DFT results

At the WC level, the neutral point defect H$_\text{i}$ in PbCaTe$_{2}$ (P4/mmm) (32-atom cell, from the pure elements) (remark: doubtful: it includes the strain energy of another functional's geometry) shows a ΔE$_{f}$ of 1.20 eV.

According to DFT-PBEsol, the neutral point defect O$_\text{i}$ in MgO (54-atom cell, Mg-rich) has a ΔE$_{f}$ of 8.21 eV.

According to SCAN, the neutral point defect Zr$_\text{i}$ in Zr$_{3}$HfO$_{8}$ (Pmm2) (24-atom cell, from the pure elements) (remark: doubtful: it includes the strain energy of another functional's geometry) has a ΔE$_{f}$ of 3.21 eV.

According to DFT (r2SCAN), the neutral point defect V$_\text{Si}$ (site 4 of 5) in W$_{4}$GeSi$_{7}$ (Amm2) (24-atom cell, from the pure elements) has a ΔE$_{f}$ of 2.65 eV.

At the DFT (LDA) level, a neutral Ga vacancy in zinc-blende GaP (F-43m) (32-atom cell, Ga-rich) shows a ΔE$_{f}$ of 4.46 eV.

At the DFT (r2SCAN) level, a neutral O vacancy in Hg2SiO4 (Fddd) (28-atom cell, from the pure elements) (remark: doubtful: it includes the strain energy of another functional's geometry) shows a ΔE$_{f}$ of 3.47 eV.

According to vdW-DF2, the neutral point defect V$_\text{O}$ (site 3 of 3) in θ-Al$_{2}$O$_{3}$ (30-atom cell, Al-rich) (remark: doubtful: it includes the strain energy of another functional's geometry) has a ΔE$_{f}$ of 1.51 eV.

At the PET-OMat-S (machine-learned potential) level, the neutral point defect Al$_\text{In}$ (site 1 of 2) in AlIn$_{3}$As$_{4}$ (Pmm2) (32-atom cell, from the pure elements) shows a ΔE$_{f}$ of -0.42 eV.